GGA-PBEsol predicts that ordered Hf<sub>0.75</sub>Ti<sub>0.25</sub>Se<sub>2</sub> (space group P1) (remark: doubtful: the gap is so narrow that the bands may be crossed or inverted) has a calculated band gap of 0.12 eV.